Calculated properties

| Compound | System | Functional | Remark | Oxygen-17 quadrupolar coupling C_Q [MHz] | Quadrupolar asymmetry |
|---|---|---|---|---|---|
| amorphous InGaZnO<sub>4</sub> quenched at 270 K/ps | O atom (bonded to 1 In, 1 Ga and 2 Zn at 1.84 to 2.18 Å), pristine structure from quench run 4 | r2SCAN meta-GGA | such values missed their lab check; a learned potential made the glass; the sign means little, as η is near 1 | 2.52 | 0.91 |